When Mg<sub>6</sub>O<sub>5</sub>S (space group P2/m) (-0.75% strain applied along the [010] axis) is calculated with MACE-MPA-0 (machine-learned potential), the E<sub>strain</sub> is 0.390 meV/atom and the uniaxial stress σ (positive in tension) is -1.538 GPa.